InScCu2O2Te2 [P4mm], at 15 GPa
functional: PBEsol
calculated band gap: 0.0 eV

CdFCl [R-3m]
functional: rVV10
calculated band gap: 2.7 eV

Sn2GeSi [P3m1]
functional: HSE03
calculated band gap: 0.0 eV

KHBr2 [I4/mcm]
functional: HLE17
calculated band gap: 6.0 eV

Cs2KCo3Se6 [C2/m], -2.4% biaxial strain in the (100) plane
functional: evGW0@r2SCAN
calculated band gap: 1.6 eV

LuHAt2 [P6_3/mmc], at 4 GPa
functional: r2SCAN+D3(BJ)
calculated band gap: 2.6 eV

H2P2ZrO6 [P-3]
functional: HSE06+D3
remark: doubtful
calculated band gap: 6.2 eV

Na2GaAlO4 [I-4]
functional: r²SCAN
calculated band gap: 4.2 eV

Y2ScInN4 [Cmmm], -3% uniaxial strain along [010]
functional: optB88-vdW
calculated band gap: 0.7 eV

CdZn3Se2STe [Cm]
functional: mTASK
calculated band gap: 2.4 eV

Cu3Al3SiSe8 [P-4]
functional: r²SCAN
calculated band gap: 1.8 eV

YSc2AlN4 [Cmmm], +3.6% biaxial strain in the (010) plane
functional: LDA (VWN)
calculated band gap: 0.2 eV